{"formula": "hydrogen interstitial in low-density a-InGaZnO4 with a density of 4.75 g cm⁻³", "case": "N = 168 atoms, sample 2", "xc": "HISS + transition-state theory with r2SCAN prefactors", "remark": "a learned potential made the glass; the activation energy is too high, to judge by measurements", "log₁₀(D / cm² s⁻¹) at 100 °C for E_F = E_CBM, including trapping at q = -1": -25.4, "log₁₀(D / cm² s⁻¹) at 200 °C for E_F = E_CBM, including trapping at q = -1": -20.4, "log₁₀(D / cm² s⁻¹) at 300 °C for E_F = E_CBM, including trapping at q = -1": -17.1, "log₁₀(D / cm² s⁻¹) at 400 °C for E_F = E_CBM, including trapping at q = -1": -14.8}